Calculated properties

I-42d AgGaTe2(101) on P-4m2 AlInP2(100) [zincblende (110)]
functional: r²SCAN+rVV10
ideal work of separation: 0.662 J m⁻²
shortest interatomic distance across the interface: 2.36 Å
dipole-induced potential shift at the interface: 0.0863 eV

orthorhombic AgCuS (100) deposited on rhombohedral KNdTe₂ (0001)
functional: r²SCAN+rVV10
ideal work of separation: 0.524 J m⁻²
shortest interatomic distance across the interface: 2.85 Å
dipole-induced potential shift at the interface: 2.53 eV